DFT results

PBEsol on HSE06 geometries run on baddeleyite-type hafnium oxide, complex formed by a Ta atom occupying a Hf lattice site and a Zr atom occupying a Hf lattice site, charge 0, spin 1/2, about C1 symmetry, nucleus: O with 1 Ta at 2.01 Å and 2 Hf at 2.08 to 2.13 Å, 2.01 Å from the atom with the most spin finished: isotropic ¹⁷O hyperfine coupling a = 3.70 MHz, axial ¹⁷O hyperfine coupling b (A∥ = a + 2b) = -2.45 MHz, quadrupole coupling eQVzz/h of ¹⁷O = -1.33 MHz, net spin on the atom (in its Voronoi cell) = 0.026 electrons
PBEsol on HSE06 geometries run on sapphire (alumina), complex formed by a C atom occupying an Al lattice site and a Ga atom occupying an Al lattice site, charge +3, spin 1, about C1 symmetry, nucleus: O with 3 Al at 1.84 to 2.03 Å, 2.81 Å from the atom with the most spin finished: isotropic ¹⁷O hyperfine coupling a = -12.1 MHz, axial ¹⁷O hyperfine coupling b (A∥ = a + 2b) = -41.8 MHz, quadrupole coupling eQVzz/h of ¹⁷O = -7.53 MHz, net spin on the atom (in its Voronoi cell) = 0.544 electrons
r²SCAN on HSE06 geometries run on monoclinic ZrO2 (space group P21/c), C on O's site next to Ge on Zr's site, charge +1, spin 1/2, on the O site with 4 Zr at a mean 2.21 Å, about C1 symmetry, nucleus: O with 3 Zr at 2.01 to 2.16 Å, 3.11 Å from the atom with the most spin (remark: this charge is never the stable one; in a test radical the isotropic part was over 25% off the all-electron value) finished: isotropic ¹⁷O hyperfine coupling a = -4.65 MHz, axial ¹⁷O hyperfine coupling b (A∥ = a + 2b) = -2.49 MHz
PBEsol on HSE06 geometries run on ordered Hf0.5Zr0.5O2 (space group Pc, #7), complex formed by a C atom occupying an O lattice site and a Sc atom occupying a Hf lattice site, polar orthorhombic phase, Hf and Zr in alternate (001) planes, charge 0, spin 1/2, on the O site with 2 Hf and 1 Zr at a mean 2.11 Å, about C1 symmetry, nucleus: O with 2 Hf at 2.13 to 2.18 Å and 2 Zr at 2.16 to 2.28 Å, 4.39 Å from the atom with the most spin (remark: this charge is never the stable one) finished: isotropic ¹⁷O hyperfine coupling a = -8.53 MHz, axial ¹⁷O hyperfine coupling b (A∥ = a + 2b) = -3.55 MHz, quadrupole coupling eQVzz/h of ¹⁷O = -1.23 MHz, net spin on the atom (in its Voronoi cell) = 0.022 electrons
PBEsol on HSE06 geometries run on β-gallium oxide, complex formed by a Fe atom occupying a Ga lattice site and Li at an interstitial site, charge +1, spin 5/2, on the Ga site with 6 O at a mean 2.00 Å, about C1 symmetry, nucleus: O with 1 Li at 1.83 Å, 2 Ga at 1.87 to 2.04 Å and 1 Fe at 2.00 Å, 2.0 Å from the atom with the most spin finished: isotropic ¹⁷O hyperfine coupling a = -12.8 MHz, axial ¹⁷O hyperfine coupling b (A∥ = a + 2b) = -2.09 MHz, quadrupole coupling eQVzz/h of ¹⁷O = 4.06 MHz, net spin on the atom (in its Voronoi cell) = 0.141 electrons
DD-PBE0 on HSE06 geometries run on zircon (ZrSiO4), Al atom occupying a Si lattice site, charge +1, spin 1, about C2 symmetry, nucleus: O with 1 Si at 1.63 Å and 2 Zr at 2.14 to 2.28 Å, 2.81 Å from the atom with the most spin, mean of 2 alike (remark: a lower, rearranged state exists) finished: isotropic ¹⁷O hyperfine coupling a = -1.28 MHz, axial ¹⁷O hyperfine coupling b (A∥ = a + 2b) = -2.02 MHz, quadrupole coupling eQVzz/h of ¹⁷O = -2.50 MHz, net spin on the atom (in its Voronoi cell) = 0.020 electrons
r²SCAN on HSE06 geometries run on quartz (silica) (space group P3221, #154), complex formed by a Ge atom occupying a Si lattice site and a Mg atom occupying a Si lattice site, charge -1, spin 1/2, about C1 symmetry, nucleus: O with 2 Si at 1.61 to 1.63 Å, 5.01 Å from the atom with the most spin (remark: HSE06, which gave the structure, may spread the hole too far; in a test radical the isotropic part was over 25% off the all-electron value) finished: isotropic ¹⁷O hyperfine coupling a = -2.67 MHz, axial ¹⁷O hyperfine coupling b (A∥ = a + 2b) = -6.38 MHz
DFT-HSE06 run on zircon-type hafnium silicate, complex formed by a F atom occupying an O lattice site and a Hf-site vacancy, charge 0, spin 1/2, about C1 symmetry, nucleus: O with 1 Si at 1.63 Å and 2 Hf at 2.11 to 2.28 Å, 2.82 Å from the atom with the most spin (remark: this charge is never the stable one) finished: isotropic ¹⁷O hyperfine coupling a = -4.33 MHz, axial ¹⁷O hyperfine coupling b (A∥ = a + 2b) = -4.13 MHz, quadrupole coupling eQVzz/h of ¹⁷O = 3.07 MHz, field-gradient asymmetry η = 0.86, net spin on the atom (in its Voronoi cell) = 0.021 electrons, net s spin on the atom (in its PAW sphere) = 0.001 electrons